Sr2TmSbO6 (P21/c), (001) surface, ending in O over 2 Sr, from the bulk band edges / HSE06 (remark: 4f levels left out) / electron affinity χ -0.3 eV
Tb<sub>3</sub>Si<sub>2</sub>S<sub>8</sub>I (C2/c), (110) surface, I-terminated, with Tb beneath, from the bulk band edges / r2SCAN (remark: 4f levels left out) / electron affinity χ 3.8 eV
potassium tetrathioarsenate (K<sub>3</sub>AsS<sub>4</sub>) (Pnma), (010) surface, K-terminated, with S beneath, from the bulk band edges / HSE06 / electron affinity χ 1.4 eV
SrAgTeF (P4/nmm), (101) surface, Te-terminated, with AgF beneath, from the bulk band edges / HSE06 / electron affinity χ 3.2 eV
cubic potassium hexabromostannate(IV), (110) surface, terminated by half a layer of Br, with K<sub>2</sub>SnBr<sub>2</sub> beneath, from the bulk band edges / HSE06 / electron affinity χ 5.3 eV
pyrite ferrous disulfide (Pa-3), (111) surface, terminated by 3 S, with S beneath, from the bulk band edges / r2SCAN / electron affinity χ 5.6 eV
Mn<sub>4</sub>OF<sub>6</sub> (P4<sub>2</sub>/nmc), (100) surface, terminated by 2 F, with 2 Mn beneath, from the bulk band edges / r2SCAN+U / electron affinity χ 2.4 eV
tungsten sulfide selenide (WSeS) (P-3m1), (0001) surface, Se-terminated, with W, Se and S beneath, from the bulk band edges / HSE06 / electron affinity χ 4.1 eV
C<sub>20</sub>H<sub>31</sub>N<sub>8</sub>O<sub>11</sub>V<sub>3</sub>Zn<sub>2</sub> (P1), (010) surface, C-terminated, with O, 3 H (out of 4 H) and N beneath, from the bulk band edges / HSE06 / electron affinity χ 3.7 eV
TcP<sub>3</sub> (Pnma), (100) surface, P-terminated, with Tc beneath, from the bulk band edges / r2SCAN / electron affinity χ 4.6 eV
MgPdO3 (R3c), (10-14) surface, ending in O over Mg, from the bulk band edges / HSE06 / electron affinity χ 4.5 eV
cadmium metagermanate ilmenite, (0001) surface, Cd-terminated, with 3 O beneath, from the bulk band edges / r2SCAN / electron affinity χ 3.5 eV